{"formula": "diamond cubic Si", "sg": "Fd-3m", "case": "defect pair of a single vacancy and the hydrogen interstitial, charge 0, spin 1/2, about Cs symmetry, nucleus: Si with 3 Si at 2.35 to 2.49 Å, 3.72 Å from the atom with the most spin, mean of 2 alike", "xc": "DD-PBE0 on HSE06 geometries", "net spin within the atom's Voronoi cell [electrons]": 0.024}